hydroxylated cubic bixbyite In2O3(111) (3.4 bridging OH/nm²), In atom (in C2H6InO; bonded to O and C, and to 2 O of the surface) of the adsorbed product of the step O-InMe2* + H2O2 → O-InMe(OMe)* + H2O (earlier: InMe3 binds at O-H and loses Me as CH4), coverage = 0.56/nm2 by HSE06 ΔSCF on r²SCAN+rVV10 geometries (remark: its lab check passed, but had no case like this; its calibration, in a metal, may not carry over; the product may have lower forms) -> In 3d5/2 binding energy (referenced to the vacuum level of the adsorbate-free surface, calibrated to one measured line) 449.25 eV
clean Ge(100)-p(2×2) surface with asymmetric dimers, In atom (in CH3In; bonded to C, and to 2 Ge of the surface) of the adsorbed product of the step InMe2* → InMe* + Me* (earlier: InMe3 dissociates at its bond to Me), coverage = 0.78/nm2 by HSE06 ΔSCF on r²SCAN+rVV10 geometries (remark: its lab check passed, but had no case like this; its calibration, in a metal, may not carry over; the product may have lower forms) -> In 3d5/2 binding energy (referenced to the vacuum level of the adsorbate-free surface, calibrated to one measured line) 449.05 eV